Calculated properties

orthorhombic Cu₂Ag₂CaSrSi₄ (C222, no. 21) by r²SCAN => mean density of states in a window of roughly ±0.2 eV centred on EF 0.291 states/eV per atom
BeCu2SnTe4 (I-42m) by PBEsol => mean density of states in a window of roughly ±0.4 eV centred on EF 0.215 states/eV per atom
cubic niobium chromium carbide (Nb₃CrC₄) (Pm3̄m, no. 221), (001) in-plane biaxial strain of +1% by r²SCAN => cell volume per atom 11.0 Å³/atom
LuSc3O6 (R-3) by PET-OMat-S (machine-learned potential) => compression modulus 135 GPa
Au, (111) in-plane biaxial strain of -3% by N12 (remark: doubtful) => strain energy 20.00 meV/atom
tetragonal Na-Pd compound Na₃Pd (I4/mmm, no. 139) by vdW-DF-C09 => cell volume per atom 22.5 Å³/atom
cubic Sc₄As₃Se (Pm3̄m, no. 221) by HSE12s => mean density of states in a window of roughly ±0.2 eV centred on EF 0.185 states/eV per atom
trigonal AlGa₃P₂Sb₂ (P3m1, no. 156) by r²SCAN => ρ_calc 4.602 g/cm3, ⟨dNN⟩ 2.462 Å, a-axis lattice constant 4.089 Å, c lattice constant 13.50 Å, average of the 4 shortest interatomic distances from the P site 2.444 Å